Ca3TeSe2 [P-3m1] by HSE -> calculated energy gap 2.3 eV
monoclinic Sc2Hf3Pt3Cu2Sn5 [No. 5] by HSE -> calculated energy gap 0.4 eV
monoclinic Sr2Ag3AsO6 [No. 12] by HSE -> calculated energy gap 2.2 eV
ternary skutterudite Rh2Ge3Se3 by HSE -> calculated energy gap 1.0 eV
tetragonal hafnium germanate [No. 141] by GW (G₀W₀@r2SCAN) -> calculated energy gap 7.0 eV
rhombohedral Ac2SbAs [No. 166] by HSE -> calculated energy gap 0.1 eV
GaAl3Ge4As4O24 [P-3] by DD-r2SCANH with spin-orbit coupling -> calculated energy gap 6.0 eV
hexagonal B3C3N2 [No. 187] by HSE -> calculated energy gap 1.6 eV